{"compound": "reactant complex of the gas-phase protolysis Ru(acac)3 + HCl → Ru(acac)2Cl + Hacac", "system": "doublet; Hacac: acetylacetone (enol), acac: acetylacetonate", "method": "ωB97M-V//ωB97X-D3(BJ)", "remark": "not checked against measurements", "ΔH_298 with respect to the isolated reactants [kJ mol⁻¹]": -34.5}
{"compound": "amorphous In-Zn mixed oxide with a molar In-to-Zn ratio of 2:1", "system": "O atom (neighbours Zn at 1.96 Å (which has 4 O), Zn at 2.00 Å (5 O), In at 2.14 Å (4 O), In at 2.42 Å (6 O)), defect-free, quenched sample 7, 1 eV broadening, energy scale calibrated to ZnO's measured peak", "method": "r2SCAN with half a core hole", "remark": "such values missed their lab check; a learned potential made the glass", "X-ray absorption onset E_onset at the O K edge (0.25 Mb criterion) [eV]": 531.27, "O K-edge XAS centroid (528–548 eV) [eV]": 538.33, "O K-edge XANES peak energy (peak 1 of 3) [eV]": 534.5, "O K-edge XAS peak position (peak 2 of 3) [eV]": 537.6, "energy of the 3rd of 3 peaks in the O K-edge XAS spectrum [eV]": 540.1}
{"compound": "elementary step MoO2Cl2* → MoOCl2* + O* on the Si termination of Mo3Si(110) at 14.8 nm⁻² H precoverage", "system": "1.35 nm² cell", "method": "rev-vdW-DF2", "remark": "this method missed its lab check on clean surfaces' barriers; the layer rearranges into a higher form than its reference, and a lower one may exist; an adsorbed state may be short-lived; a lower path, on which other bonds change too, may exist", "activation energy (Ea) relative to the adsorbed reactant state [eV]": 0.95}
{"compound": "reaction Ru(cymene)(chd)* → Ru(cyclo[CH2CHCHCHCHCH])(cymene)* + H* on Ru(0001) precovered with 5.7 CO per nm²", "system": "1.59 nm² cell, chd: 1,3-cyclohexadiene, cymene: p-cymene", "method": "RPBE//rev-vdW-DF2", "transition-state energy relative to that on the clean surface, both referenced to the gas phase [eV]": 0.93}
{"compound": "AlP (F-43m) at 6.25% Cd occupancy of the Al site (1.5×10²¹ Cd atoms per cm³)", "system": "periodic array of neutral dopants, at the undoped r2SCAN lattice, no spin-orbit coupling", "method": "HSE06 on r2SCAN geometries", "remark": "not checked against measurements", "Fermi level position below the valence band maximum [eV]": 0.165, "EC − EF [eV]": 2.316}
{"compound": "bare ZrN(100) following bromine adsorption, 9.5 × 10¹⁴ cm⁻² Br added", "system": "0.84 nm² cell", "method": "r2SCAN+rVV10", "E_vac − EF [eV]": 5.55, "Φ(modified) − Φ(unmodified) [eV]": 3.26}
{"compound": "V_O defect in the interface region of a-ZrO2 on a-Al2O3", "system": "5.4 Å into the amorphous ZrO2 from interface 1", "method": "TASK", "remark": "one site in one model; the glass itself may hold the carrier; a lower structure may be missing; the same calculation in HSE06 missed its lab check", "Fermi level above the amorphous ZrO2 VBM at which charge states +2 and 0 have equal formation energy [eV]": 3.68}
{"compound": "hydroxylated h-La2O3(0001) slab carrying 10.0 OH groups per nm²", "system": "band of the Mo-O stretch of O bonded to Mo (one mode per cell) at the reacting site after the step O-H* + MoO2Cl2 → O-MoO2Cl* + HCl, 1.2 nm² cell", "method": "rev-vdW-DF2", "remark": "one of several forms of this termination; the product may have lower forms", "mean bond length ⟨r⟩ of the stretching bonds [Å]": 1.712}
{"compound": "Al(111) (clean surface)", "system": "ordered monolayer of the thiol C12H23F3S (R-SH → RS* + ½ H2, R = 12,12,12-trifluorododecyl)", "method": "rev-vdW-DF2", "remark": "not checked against measurements; a thicker slab binds a little more weakly; a small difference, which magnifies errors", "incremental reaction energy per added molecule (3.63 → 4.15 nm⁻², negative if exothermic) [eV]": -1.6, "incremental reaction energy per added molecule (4.15 → 4.84 nm⁻², negative if exothermic) [eV]": -1.4}
{"compound": "Si(100)-(2×1) with coadsorbed OH and H (one pair per dimer, all OH along one edge of the dimer row)", "system": "band of the O-H stretch of OH bonded to Si (one mode per cell) at the reacting site before the step O-H* + O-MoO2Cl* → (O)2MoO2* + HCl (earlier: MoO2Cl2 binds at O-H and loses Cl as HCl), 1.2 nm² cell", "method": "GGA-PBEsol", "remark": "another conformer than in r2SCAN+rVV10", "mean bond length ⟨r⟩ of the stretching bonds [Å]": 0.973}
{"compound": "alpha-Al2O3", "space_group": "R-3c, #167", "system": "aluminum monovacancy next to gallium at the aluminum position, charge 0, spin 3/2, about C1 symmetry, nucleus: O with 3 Al at 1.87 to 1.94 Å, 3.23 Å from the atom with the most spin", "method": "r2SCAN on HSE06 geometries", "remark": "a state with opposed spins is lower; the ground state is unsure; in a test radical the isotropic part was over 25% off the all-electron value", "¹⁷O isotropic hyperfine coupling constant [MHz]": -30.0, "anisotropic ¹⁷O hyperfine coupling constant b (A∥ = a + 2b) [MHz]": -36.8}
{"compound": "amorphous LaAlO3", "system": "reaction Al-O + NH3 → Al-NH2 + H-O of one molecule with one Al-O bond, at one 1.81 Å bond picked as typical, with the attacked Al bonded to 4 O, and the leaving O to 2 Al and 2 La at angles of 94°, 97° and 158° to the bond", "method": "PBE0-D3(BJ) on r2SCAN+rVV10 geometries", "remark": "barely checked against measurements; a learned potential made the glass; other bonds change too; probably about 0.2 eV too low, to judge by coupled cluster on molecules; the search is unsure in glasses with a metal; includes the molecule's move from another atom, where it may react more easily; the attacked bond doesn't fully break", "activation energy Ea from the lowest-energy pre-reaction state at the bond [eV]": 1.61}